First-principles data

The (010) surface of FeBi2SnO6 (space group P21/c) (12.0 Å film) was studied in DFT-PBEsol, where its E_vac − E_VBM equals 4.10 eV.
Within TASK, the HgTlCl (1 0 0) surface (space group P4/nmm, #129) (8.7 Å film) is found to have an E_vac − E_VBM of 5.52 eV.
Within HISS, the (11-20) surface of CaHgO2 (space group P63/mmc) (7.1 Å film) is found to have an E_vac − E_VBM of 6.23 eV.
the α-UO₃ (101̄0) surface (space group P3̄m1, #164) (9.8 Å film) was studied in r2SCAN+D3(BJ), where its E_vac − E_VBM equals 7.56 eV.
The (100) surface of AgIn2AsSe2 (space group I-4m2) (4.3 Å film) was studied in GAM, where its E_vac − E_VBM equals 4.63 eV.
the Hg₂ZnSTe₂ (112̄0) surface (space group P3m1, #156) (8.7 Å film) was studied in DFT-PBEsol, where its E_vac − E_VBM equals 5.26 eV.
the CdHg₂SeTe₂ (1 0 0) surface (space group Cmc2₁, #36) (13.5 Å film) was studied in HISS+SOC, where its E_vac − E_VBM equals 5.69 eV.
the ordered In₀.₄Ga₀.₆Sb (1 0 0) surface (space group I4̄m2, #119) (6.7 Å film) was studied in PBEsol+D3, where its E_vac − E_VBM equals 4.48 eV.
Within PBEsol+D3(BJ), a nanosheet of ordered In₀.₂₅Ga₀.₇₅Se (space group P2/m, #10) (1 layer) (remark: doubtful) is found to have an E_vac − E_VBM of 5.78 eV.
Within HISS+SOC, a sheet of Li2TeCl6 (space group P-31m) (1 layer) is found to have an E_vac − E_VBM of 8.16 eV.
the pyrite-type SiN₂ (1 1 0) surface (6.3 Å film) was studied in BEEF-vdW, where its E_vac − E_VBM equals 5.90 eV.
Within DFT-PBEsol, a neutral V_{Hf} center in a sheet of HfSeHBr (36-atom cell) (remark: doubtful) is found to have an E_vac − E_VBM of 6.24 eV.
Within DFT-PBEsol, the BaAg₂SiSe₂Te₂ (1 0 0) surface (space group C2, #5) (3.7 Å film) is found to have an E_vac − E_VBM of 5.32 eV.
The (010) surface of LiLa2O3H (space group Immm) (3.7 Å film) was studied in BLYP+D3, where its E_vac − E_VBM equals 4.32 eV.
Within DFT-HSE06, the Al₂SSe₂ (0 1 0) surface (space group Imm2, #44) (11.3 Å film) is found to have an E_vac − E_VBM of 7.02 eV.
Within r2SCAN+D3(BJ), a nanosheet of MgMn₂O₈ (space group P3̄m1, #164) (2 layers) is found to have an E_vac − E_VBM of 8.75 eV.
The (0001) surface of InSnI3 (space group R-3) (7.8 Å film) was studied in EV93, where its E_vac − E_VBM equals 4.57 eV.
Within DFT-r2SCAN, the (010) surface of ScAgSnS3 (space group Cmcm) (6.8 Å film) is found to have an E_vac − E_VBM of 5.46 eV.
Within DFT-r2SCAN, the CdGeO₃ (0 0 1) surface (space group C2/c, #15) (10.5 Å film) is found to have an E_vac − E_VBM of 6.78 eV.
Within DFT-PBEsol, the (110) surface of Na2LiRhH6 (space group Fm-3m) (5.1 Å film) is found to have an E_vac − E_VBM of 5.06 eV.
Within HSE06+D3(BJ), a nanosheet of ordered W₀.₄Mo₀.₆Se₂ (space group Cm, #8) (2 layers) (remark: doubtful) is found to have an E_vac − E_VBM of 5.44 eV.
the MnN (1 1 0) surface (space group I4/m, #87) (10.5 Å film) was studied in HSE12, where its E_vac − E_VBM equals 5.93 eV.
Within DFT-PBEsol, the Tl₂PdClBr₃ (0 1 0) surface (space group Amm2, #38) (10.1 Å film) is found to have an E_vac − E_VBM of 5.08 eV.
Within WC, the (100) surface of BaZnOS (space group Pca21) (12.5 Å film) is found to have an E_vac − E_VBM of 3.83 eV.